DFT results

Compound, Space group, System, Theory, Remark, Result
"reaction in water in which HF, acting with H3PO4, cleaves the Si–O bond of a Si(OSiH3)F2-OSiH3 cluster used to model SiO2", -, "with 3 extra water molecules treated explicitly, 1 mol L⁻¹ preassembled etchant, via an associative pathway", ωB97M-V/SMD//B3LYP-D4, this method missed its lab check, "reactant-complex free energy at 25 °C, referenced to the free reactants 32.4 kJ mol⁻¹; Gibbs free energy of the first transition state (Si-F bond formation) relative to the separated reactants at 25 °C 53.3 kJ mol⁻¹; relative free energy ΔG of the adduct IM1 at 25 °C (separated reactants taken as zero) 24.7 kJ mol⁻¹; second-intermediate free energy referenced to the free reactants (adduct, 25 °C) 36.8 kJ mol⁻¹; free energy at 25 °C of the third activated complex (cleavage of the Si-O bond) with the separated reactants taken as zero 45.8 kJ mol⁻¹; product-complex free energy at 25 °C, referenced to the free reactants 34.9 kJ mol⁻¹"
"InGaZnO4 (amorphous, low density, 4.75 g/cm³)", -, "O atom (neighbours Zn at 1.92 Å (which has 3 O), Zn at 2.02 Å (4 O), Zn at 2.11 Å (4 O), In at 2.12 Å (5 O); 3.0 Å from the defect) at an O vacancy holding one H (charge +1; as H on metal; the missing O was bonded to 1 Ga and 2 Zn; nearest metals Ga at 1.8 Å, Zn at 2.1 Å, Zn at 2.8 Å, In at 3.1 Å and Ga at 3.7 Å)", LAK ΔSCF on r²SCAN geometries, "not checked against measurements; a learned potential made the glass; without the cell's charged background, about 0.2 eV higher per unit of positive charge", O 1s XPS binding energy shift vs. the mean over O atoms in the defect-free film 0.25 eV
tungsten carbide, P-6m2, "manganese incorporated on the carbon sublattice, rich limits set by the pure elements or spontaneous vacancies, ignoring other compounds", PBEsol on r²SCAN geometries, not checked against measurements, "Mn impurity formation energy in the W-rich limit, referenced to bulk Mn 4.78 eV; Mn impurity formation energy in the C-rich limit, referenced to bulk Mn 5.27 eV"
reaction Ir(EtCp)(cod)* → Ir(cyclo[CH2CH2CHCHCH2CHCHCH])(EtCp)* + H* on Al/Ir-terminated IrAl(110), -, "cod: 1,5-cyclooctadiene", harmonic transition-state theory on r²SCAN+rVV10//rev-vdW-DF2, the same calculation in rev-vdW-DF2 missed its lab check on barriers, "log10 of the forward rate constant in s⁻¹ at 200 °C 9.5; log10 of the forward rate constant in s⁻¹ at 300 °C 10.1; log10 of the forward rate constant in s⁻¹ at 400 °C 10.6; log10 of the site-normalized backward rate constant in s⁻¹ at unit coverages, 300 °C -6.1; log₁₀ of the surface reaction probability per collision from the gas phase at 300 °C 0.0"
Ge, -, "Sn_Ge–H_i center, M_tot = 0 μ_B at q = +1, M_tot = 1 μ_B at q = 0, metastable state at q = 0", hybrid DFT (HSE06), one charge is never the lowest (negative U); the pair isn't bound at some charges; depends on the cell's size; such energies were too low in their lab check, E_abs for electron photoemission to the conduction band from q = 0 (vertical) 0.10 eV; vertical emission energy for radiative capture of a hole by the defect in charge state 0 0.69 eV
RhCl(CO)2 adsorbed on Rh(111) precovered with 9.9 O per nm², -, 1.01 nm² cell, rev-vdW-DF2, "this method missed its lab check on clean surfaces; the layer rearranges into a higher form than its reference, and a lower one may exist; the search may have missed a lower arrangement of the layer", adsorption energy E_ads (negative = bound) -1.95 eV; change in adsorption energy relative to the clean surface (positive = weaker binding) 1.63 eV
the gas-phase abstraction Ru(dmbd)(CO)3 + CH3 → Ru(CH3C(CH2)C(CH2)CH2)(CO)3 + CH4, -, "dmbd: 2,3-dimethylbutadiene", ωB97X-D3(BJ), -, Hirshfeld charge of Ru in the first product 0.29 e; distance between the newly bonded C and H atoms in the second product 1.10 Å; Mayer bond order (MBO) of the newly formed C–H bond in the second product 1.00; Hirshfeld charge on C in the second product -0.17 e
ligand redistribution YCl3(g) + AlH3(g) → YHCl2(g) + AlH2Cl(g), -, -, ωB97X-D3(BJ), -, entropy of reaction at 298 K and 1 bar 26.7 J/(mol K); zero-point energy correction to the reaction enthalpy -1.2 kJ mol⁻¹
reaction TaO(OH)(g) → Ta(OH)(g) + O(g), -, -, CCSD(T)//ωB97X-D3(BJ), not checked against measurements; spin-contaminated, bond dissociation energy at 0 K 8.17 eV
dissociation of an isolated RuOBr molecule into RuO and Br⁻ upon capture of a free electron, -, -, r²SCAN-D4//ωB97X-D3(BJ), not checked against measurements; a ground state's spin is unsure, minimum energy thermochemically required for the reaction at 0 K -0.11 eV
α-Al2O3, R-3c, "Si on Al's site next to a vacancy of Al, charge +1, spin 3/2, about C3 symmetry, nucleus: Al with 6 O at 1.85 to 1.96 Å, 4.0 Å from the atom with the most spin, mean of 3 alike", PBEsol on HSE06 geometries, the ground state is unsure; the isotropic part lacks core polarization, isotropic ²⁷Al HFCC 1.28 MHz; ²⁷Al anisotropic hyperfine constant b (A∥ = a + 2b) 0.75 MHz
gas-phase dissociation Al(vinyl)Cl2⁻ → Al(vinyl)Cl + Cl⁻, -, -, ωB97M-V//ωB97X-D3(BJ), not checked against measurements, ΔE_diss(0 K) 2.37 eV
bare MgO(100), -, "etch step *Mg + *OH + HCl(g) → *Mg-Cl + H2O(g) (HCl turning OH into H2O; once the site has reacted with 1 HCl), 1.41 nm² cell", rev-vdW-DF2//r²SCAN+rVV10, not checked against measurements, reactant adsorption energy (negative if bound) -0.68 eV; ΔE (separated reactants → separated products) 0.58 eV
borophosphosilicate glass with a 3:2:14 molar ratio of boron to phosphorus to silicon (model composition Si28B6P4O75), -, "reaction P=O + NH3 → P(NH2)-OH of one molecule with one P=O bond, at one 1.45 Å bond picked for a low transition state, with the attacked P bonded to O at 1.45, O at 1.56, O at 1.57 and O at 1.58 Å, and the double bond's O to P at 1.45 Å, the 2nd of 2 such", rev-vdW-DF2 on r²SCAN+rVV10 geometries, "barely checked against measurements; the glass is a bond-switching model; probably about 0.2 eV too low, to judge by coupled cluster on molecules", energy of the transition state with respect to the separated reactants (free molecule and glass) 0.84 eV; activation barrier ΔE‡ referenced to the molecule's most stable precursor state at the bond 1.17 eV
InAs, F-43m, "intrinsic stacking fault on (111), with 10×10²⁰ free holes per cm³", PBEsol on r²SCAN geometries, not checked against measurements, planar fault energy 30.8 mJ/m²
"wurtzite AlN doped with Y (16.7% of all cation sites), with the dopants filling adjacent c-planes in sequence", -, "relaxed lattice, Al40Y8N48 simulation cell", DFT (LDA), the same calculation in r2SCAN+rVV10 missed its lab check, electromechanical coupling factor kt² 7.2 %
"Al,Gd-codoped t-HfO2 (P42/nmc) with 3.12% Al and 3.12% Gd on the cation sublattice and 1.56% of O sites vacant for charge compensation", -, "cell and ions relaxed to zero stress, single Hf30AlGdO63 SQS cell", DFT-PBEsol, "not checked against measurements; the tetragonal cell is distorted, and is tetragonal only on average", ε_∞ (mean) 5.04
"In(OH)2(H2O)–SbH2 + H2O (aqueous In–Sb cleavage, InSb cluster model)", -, "pure-water hydrolysis, 3 explicit water molecules added", r²SCAN-D4/SMD//B3LYP-D4, "this method missed its lab check; no saddle was found, so a constrained structure stands in for it; includes the metal's uptake of water; the metal may hold too few waters", ΔG(isolated reactants → transition state 2) for cleavage of the In–Sb bond at 25 °C 65.7 kJ mol⁻¹
B2 NiAl, -, crystal structure from r2SCAN, r²SCAN + Boltzmann transport with a constant mean free path, this method missed its lab check, "normal Hall coefficient at 295 K (low field, negative for n-type conduction) 0.600 ×10⁻¹⁰ m³/C"
"dissociative attachment of a free electron to WSF2 (gas phase, products WF2⁻ and S)", -, -, PBE0-D3(BJ)//ωB97X-D3(BJ), not checked against measurements; a ground state's spin is unsure, minimum energy thermochemically required for the reaction at 0 K 4.36 eV
gas-phase dissociation LaEtCl2⁻ → LaEtCl + Cl⁻, -, -, ωB97M-V//ωB97X-D3(BJ), not checked against measurements, ΔE_diss(0 K) 2.76 eV
wet-chemical oxidation of silicon by an aqueous HF/H2O2 mixture as modeled at the Si-Si bond of the Si(OH)3-SiH3 cluster, -, "3 further explicit waters, etchant at 1 mol/L, its parts already together, an alternative to the lowest path found, multistep oxidation", PBE0-D3(BJ)/SMD//B3LYP-D4, this method missed its lab check, maximum Gibbs energy rise from the reactants or any minimum to a later transition state at 25 °C 88.0 kJ mol⁻¹
bare (110)-oriented molybdenum surface, -, "surface Mo atom (bonded to H and 10 Mo; level with the adsorbate-free surface's top heavy atom; one of 3 alike) beside the adsorbed product of the step OMe* → H2C=O* + H* (earlier: OMe is adsorbed alone), adsorbed at an areal density of 0.89/nm²", r²SCAN on r²SCAN+rVV10 geometries, the product may have lower forms, "Bader charge on Mo in the ground state 0.09 e; final-state Bader charge of Mo, including the core-hole charge -0.34 e; CLS_max − CLS_min for Mo 3d5/2 over like atoms (initial state) 0.07 eV"
amorphous HfO2 on amorphous In2O3, -, O atom (bonded to 3 In at 2.05 to 2.12 Å; 4.1 Å into the amorphous In2O3 from the interface) in a stack, PBEsol ΔSCF on HSE06 geometries, atoms' shifts narrowly missed their lab check; one small model of the interface, O 1s core-level shift with respect to the mean binding energy in the a-In2O3 interior -0.76 eV; initial-state ΔBE(O 1s) vs. mean line in the a-In2O3 interior -0.84 eV; ΔBE(O 1s) from final-state screening (vs. a-In2O3 interior average) 0.08 eV